DFT results

formula	space group	system	observed	theory	remark	surface energy [J/m^2]
alpha-PtTi(001) surface	-	thickness t = 4.8 Å	-	EAM (force field)	-	1.63
V2Nb3N5(010) surface	Amm2	thickness t = 21.4 Å	-	DFT (PBEsol)	-	3.41
TlNi2Se2(100) surface	I4/mmm	thickness t = 7.6 Å	-	MACE-MPA-0 (machine-learned potential)	-	0.21
Ta2O5(010) surface	Pmmn	thickness t = 13.0 Å	-	MACE-MPA-0 (machine-learned potential)	doubtful	0.69
WZ InP(10-10) surface	-	thickness t = 14.6 Å	InP (F-43m): surface energy 0.86 J/m² (single crystal, (110) face, indentation bend fracture)	PET-OMAD-S (machine-learned potential)	-	0.61
B1 HfC(110) surface	-	thickness t = 9.7 Å	HfC (phase not stated): mean surface energy 2.13 J/m² (1723 K, multiphase equilibrium)	LDA (VWN)	doubtful: it includes the strain energy of another functional's geometry	4.07
GeSiO4(001) surface	P2_1	thickness t = 21.4 Å	-	DFT (PBE)	-	1.41
monoclinic LaTaO4	P21/c	(001) surface, 3.8 Å film	-	revPBE	doubtful: it includes the strain energy of another functional's geometry	0.49
GaBSb2(11-20) surface	P3m1	thickness t = 4.0 Å	-	DFT (PBEsol)	-	0.47
PbGe3(11-20) surface	P3m1	thickness t = 6.3 Å	-	DFT (PBE)	doubtful: it includes the strain energy of another functional's geometry	0.52
ZnCd2Te3(11-20) surface	P3m1	thickness t = 6.9 Å	-	SevenNet-l3i5+D3(BJ) (machine-learned potential)	-	0.37
ZrGeSb	P4/nmm	(101) surface, 3.5 Å film	-	DFT (PBEsol)	-	1.33